DFT results

| formula | space group | system | method | calculated bandgap energy [eV] |
|---|---|---|---|---|
| RhPd5 | P4/mmm | -3% biaxial strain in the (100) plane | HSE06 | 0.00 |
| chalcopyrite ZnGeSb2 | - | - | HISS | 0.93 |
| tetragonal SrCaB4C4 | I422 | - | r2SCAN | 0.64 |
| SnZr3CGe3 | P3m1 | - | WC | 0.00 |